r²SCAN predicts that NiAlSi (#189) has an average energy of the filled Ni d states of -2.86 eV.